Simulation summary

r²SCAN predicts that Sn4Y (space group Imma) has a plasma frequency of 4.79 eV, a rms Fermi velocity of 7.29 ×10⁵ m/s, a resistivity times mean free path of 17.2 ×10⁻¹⁶ Ω m², a lowest plasma frequency of 4.69 eV, a highest plasma frequency of 4.96 eV and a resistivity times mean free path along best axis of 16.2 ×10⁻¹⁶ Ω m².